Task: estimate the transition-state theory on ωB97M-V//r2SCAN+rVV10 result for bis(ethylcyclopentadienyl)ruthenium adsorbed on a full inhibitor layer of tris(dimethylamino)(methyl)silane (bound by SiMe(NMe2)3 + H* → SiC5H15N2* + C2H7N; 1.4 per nm²), less one molecule per cell, on a-SiO2 with an OH site density of 4.1 sites/nm² (1.45 nm² periodic slab model) (remark: not checked against measurements; one patch of a glass that a learned potential made; the slab has a lower form; with estimated vibrations).
Answer: Arrhenius activation energy of molecular desorption at 250 °C 1.13 eV, log10[k_des,mol (s⁻¹)] at 150 °C 4.7, log10[k_des,mol (s⁻¹)] at 250 °C 7.3 and log10[k_des,mol (s⁻¹)] at 350 °C 9.1

Task: estimate the transition-state theory on rev-vdW-DF2//r2SCAN+rVV10 result for RuO4 adsorbed on a full inhibitor layer of 3-hexyne (bound by hexyne → C6H9* + ½ H2; 2.7 per nm²), less one molecule per cell, on clean copper (111) surface (1.48 nm² periodic slab model) (remark: not checked against measurements; with estimated vibrations).
Answer: Arrhenius activation energy of molecular desorption at 250 °C 2.43 eV, log10[k_des,mol (s⁻¹)] at 150 °C -11.9, log10[k_des,mol (s⁻¹)] at 250 °C -6.4 and log10[k_des,mol (s⁻¹)] at 350 °C -2.6

Task: estimate the transition-state theory on r2SCAN+rVV10 result for methoxo(methyl)bis(methylcyclopentadienyl)hafnium adsorbed on a full inhibitor layer of butanethiol (bound by BuSH + OH* → C4H9S* + H2O; 3.3 per nm²) on amorphous HfO2 with 6.7 OH per nm² (1.19 nm² cell) (remark: not checked against measurements; one patch of a glass that a learned potential made; with estimated vibrations).
Answer: Arrhenius activation energy of molecular desorption at 250 °C 0.94 eV, log10(A_des / s⁻¹) for molecular desorption at 250 °C 18.8, log10[k_des,mol (s⁻¹)] at 150 °C 7.6, log10[k_des,mol (s⁻¹)] at 250 °C 9.7 and log10[k_des,mol (s⁻¹)] at 350 °C 11.2

Task: estimate the transition-state theory on ωB97M-V//r2SCAN+rVV10 result for dichlorobis(cyclopentadienyl)hafnium adsorbed on amorphous WO3 with 4.1 OH per nm² (a model of tungsten's native oxide) (1.46 nm² cell) (remark: not checked against measurements; one patch of a glass that a learned potential made).
Answer: Arrhenius activation energy of molecular desorption at 250 °C 0.95 eV, log10[k_des,mol (s⁻¹)] at 150 °C 6.5, log10[k_des,mol (s⁻¹)] at 250 °C 8.7, log10[k_des,mol (s⁻¹)] at 350 °C 10.2 and log10[k_des,mol (s⁻¹)] at 450 °C 11.2

Task: estimate the transition-state theory on ωB97M-V//r2SCAN+rVV10 result for butylphosphonic acid adsorbed on hydroxylated monoclinic ZrO2 (-111) surface with a bridging OH density of 4.5 nm⁻² (1.33 nm² periodic slab model) (remark: not checked against measurements; includes a rearrangement of the surface).
Answer: Arrhenius activation energy of molecular desorption at 250 °C 2.43 eV, log10[k_des,mol (s⁻¹)] at 150 °C -8.5, log10[k_des,mol (s⁻¹)] at 250 °C -3.0, log10[k_des,mol (s⁻¹)] at 350 °C 0.8 and log10[k_des,mol (s⁻¹)] at 450 °C 3.5

Q: What does transition-state theory on r2SCAN+rVV10 give for bis(ethylcyclopentadienyl)ruthenium adsorbed on a full inhibitor layer of ethanol (bound by EtOH → C2H5O* + ½ H2; 5.9 per nm²) on clean molybdenum (110) surface (1.54 nm² periodic slab model) (remark: not checked against measurements; with estimated vibrations)?
A: The Arrhenius activation energy of molecular desorption at 250 °C is 0.58 eV, the log10(A_des / s⁻¹) for molecular desorption at 250 °C is 18.2, the log10[k_des,mol (s⁻¹)] at 150 °C is 11.4 and the log10[k_des,mol (s⁻¹)] at 250 °C is 12.7.

Q: What does transition-state theory on r2SCAN+rVV10 give for dicarbonyl(methylcyclopentadienyl)(nitrosyl)molybdenum adsorbed on bare Ru(0001) (1.01 nm² cell)?
A: The Arrhenius activation energy of molecular desorption at 250 °C is 4.99 eV, the log10(A_des / s⁻¹) for molecular desorption at 250 °C is 21.3, the log10[k_des,mol (s⁻¹)] at 150 °C is -38.1, the log10[k_des,mol (s⁻¹)] at 250 °C is -26.7, the log10[k_des,mol (s⁻¹)] at 350 °C is -19.0 and the log10[k_des,mol (s⁻¹)] at 450 °C is -13.5.

Task: estimate the transition-state theory on ωB97M-V//r2SCAN+rVV10 result for CF3C2H4SH adsorbed on a-Al2O3 with an OH site density of 7.2 sites/nm² (1.11 nm² periodic slab model) (remark: not checked against measurements; one patch of a glass that a learned potential made; the slab has a lower form).
Answer: Arrhenius activation energy of molecular desorption at 250 °C 0.89 eV, log10[k_des,mol (s⁻¹)] at 150 °C 7.4, log10[k_des,mol (s⁻¹)] at 250 °C 9.4, log10[k_des,mol (s⁻¹)] at 350 °C 10.8 and log10[k_des,mol (s⁻¹)] at 450 °C 11.7

Q: What does transition-state theory on rev-vdW-DF2//r2SCAN+rVV10 give for MoO2Cl2 adsorbed on a full inhibitor layer of (dimethylamino)trimethylsilane (bound by SiMe3(NMe2) → SiC3H9* + C2H6N*; 1.3 per nm²), less one molecule per cell, on bare C54-TiSi2(001) (1.57 nm² cell) (remark: not checked against measurements; its electronic state is in doubt; the slab has a lower form; with estimated vibrations)?
A: The Arrhenius activation energy of molecular desorption at 400 °C is 4.95 eV, the log10[k_des,mol (s⁻¹)] at 250 °C is -29.9, the log10[k_des,mol (s⁻¹)] at 400 °C is -19.2 and the log10[k_des,mol (s⁻¹)] at 550 °C is -12.5.

Q: What does transition-state theory on optB88-vdW//r2SCAN+rVV10 give for HfCl4 adsorbed on a full inhibitor layer of butanethiol (bound by BuSH + OH* → C4H9S* + H2O; 4.1 per nm²) on amorphous MoO3 slab with a surface OH density of 4.1 per nm², modeling the native oxide on molybdenum (1.46 nm² periodic slab model) (remark: not checked against measurements; one patch of a glass that a learned potential made; with estimated vibrations)?
A: The Arrhenius activation energy of molecular desorption at 250 °C is 0.68 eV, the log10[k_des,mol (s⁻¹)] at 150 °C is 9.7, the log10[k_des,mol (s⁻¹)] at 250 °C is 11.3 and the log10[k_des,mol (s⁻¹)] at 350 °C is 12.3.

Q: What does transition-state theory on rev-vdW-DF2//r2SCAN+rVV10 give for tetraisopropoxohafnium adsorbed on AlN(0001) surface terminated by NH2 on three quarters of the top Al and by NH3 on the remaining quarter (1.00 nm² periodic slab model) (remark: not checked against measurements; crowded by its periodic images; the polar slab has an unscreened field)?
A: The Arrhenius activation energy of molecular desorption at 250 °C is 1.04 eV, the log10[k_des,mol (s⁻¹)] at 150 °C is 8.4, the log10[k_des,mol (s⁻¹)] at 250 °C is 10.8 and the log10[k_des,mol (s⁻¹)] at 350 °C is 12.4.

Task: estimate the transition-state theory on optB88-vdW//r2SCAN+rVV10 result for SnCl4 adsorbed on bare Si(100) in the p(2×2) buckled-dimer reconstruction (1.18 nm² periodic slab model) (remark: not checked against measurements; a lower, reacted state exists).
Answer: Arrhenius activation energy of molecular desorption at 250 °C 0.62 eV, log10[k_des,mol (s⁻¹)] at 150 °C 8.2, log10[k_des,mol (s⁻¹)] at 250 °C 9.6, log10[k_des,mol (s⁻¹)] at 350 °C 10.6 and log10[k_des,mol (s⁻¹)] at 450 °C 11.2

Task: estimate the transition-state theory on r2SCAN+rVV10 result for MoF6 adsorbed on a full inhibitor layer of aniline (bound by aniline → C6H6N* + ½ H2; 4.5 per nm²) on pristine (100) surface of TiN (1.78 nm² periodic slab model) (remark: not checked against measurements; it binds more strongly between the inhibitors; the adsorbed precursor is ionized, so this holds only at about one per cell; with estimated vibrations).
Answer: Arrhenius activation energy of molecular desorption at 400 °C 0.98 eV, log10(A_des / s⁻¹) for molecular desorption at 400 °C 15.3, log10[k_des,mol (s⁻¹)] at 250 °C 5.9, log10[k_des,mol (s⁻¹)] at 400 °C 8.0 and log10[k_des,mol (s⁻¹)] at 550 °C 9.3

Q: What does transition-state theory on HSE06-D3(BJ)//r2SCAN+rVV10 give for WCl5 adsorbed on a full inhibitor layer of acetylacetone (enol) (bound by Hacac + NH2* → C5H7O2* + NH3; 3.4 per nm²), less one molecule per cell, on amorphous Si3N4 with 4.3×10¹⁴ cm⁻² NH2 and 4.3×10¹⁴ cm⁻² NH (1.16 nm² periodic slab model) (remark: not checked against measurements; one patch of a glass that a learned potential made; the slab has a lower form; with estimated vibrations)?
A: The Arrhenius activation energy of molecular desorption at 400 °C is 1.65 eV, the log10[k_des,mol (s⁻¹)] at 250 °C is 3.1, the log10[k_des,mol (s⁻¹)] at 400 °C is 6.6 and the log10[k_des,mol (s⁻¹)] at 550 °C is 8.9.

Q: What does transition-state theory on r2SCAN+rVV10 give for bis(tert-butylimido)bis(dimethylamido)molybdenum adsorbed on a full inhibitor layer of (dimethylamino)trimethylsilane (bound by SiMe3(NMe2) → SiC5H14N* + ½ H2; 2.0 per nm²), less one molecule per cell, on clean tungsten (110) surface (1.48 nm² periodic slab model) (remark: not checked against measurements; the inhibitors move aside, over an unknown barrier; with estimated vibrations)?
A: The Arrhenius activation energy of molecular desorption at 250 °C is 3.42 eV, the log10(A_des / s⁻¹) for molecular desorption at 250 °C is 23.5, the log10[k_des,mol (s⁻¹)] at 150 °C is -17.3, the log10[k_des,mol (s⁻¹)] at 250 °C is -9.5 and the log10[k_des,mol (s⁻¹)] at 350 °C is -4.2.

Task: estimate the transition-state theory on r2SCAN+rVV10 result for SiH2Cl2 adsorbed on adsorbate-free Si0.5Ge0.5(100) with p(2×2) dimer buckling (1.22 nm² periodic slab model) (remark: not checked against measurements; a lower, reacted state exists; one random arrangement of the alloy).
Answer: Arrhenius activation energy of molecular desorption at 250 °C 0.35 eV, log10(A_des / s⁻¹) for molecular desorption at 250 °C 15.7, log10[k_des,mol (s⁻¹)] at 150 °C 11.6, log10[k_des,mol (s⁻¹)] at 250 °C 12.4 and log10[k_des,mol (s⁻¹)] at 350 °C 12.9

Task: estimate the transition-state theory on HSE06-D3(BJ)//r2SCAN+rVV10 result for tricarbonyl(trimethylenemethane)ruthenium adsorbed on a full inhibitor layer of aniline (bound by aniline + OH* → C6H6N* + H2O; 3.9 per nm²), less one molecule per cell, on a-Ta2O5 with an OH site density of 4.7 sites/nm² (1.27 nm² periodic slab model) (remark: not checked against measurements; one patch of a glass that a learned potential made; the slab has a lower form; with estimated vibrations).
Answer: Arrhenius activation energy of molecular desorption at 250 °C 0.54 eV, log10[k_des,mol (s⁻¹)] at 150 °C 11.1 and log10[k_des,mol (s⁻¹)] at 250 °C 12.4

Task: estimate the transition-state theory on ωB97M-V//r2SCAN+rVV10 result for tricarbonyl(1,3-cyclohexadiene)ruthenium adsorbed on a-TiO2 with an OH site density of 4.1 sites/nm² (1.46 nm² periodic slab model) (remark: not checked against measurements; one patch of a glass that a learned potential made).
Answer: Arrhenius activation energy of molecular desorption at 250 °C 0.86 eV, log10[k_des,mol (s⁻¹)] at 150 °C 7.9, log10[k_des,mol (s⁻¹)] at 250 °C 9.8, log10[k_des,mol (s⁻¹)] at 350 °C 11.2 and log10[k_des,mol (s⁻¹)] at 450 °C 12.1